DFT results

Pd$_2$ZrSr (P4/mmm) was studied in OFR2, where its density of states N(E) averaged over approximately E$_F$ ± 0.4 eV equals 0.603 states/eV per atom. Within DFT-LDA, V substituting for Ge (site 1 of 2) in GeS2 (Fdd2) (1 in 12) is found to have a calculated highest occupied to lowest unoccupied eigenvalue gap of 0.307 eV. Within r2SCAN meta-GGA, Ge substituting for O (next to 2 V) in HfV2O7 (Pa-3) (1 in 28) is found to have a ΔE$_{sub}$ of 6.99 eV. Within GGA-PBEsol, the (010) surface of PdCu5Zn6 (Cmmm) (5.7 Å film) is found to have a surface energy γ of 1.53 J/m^2.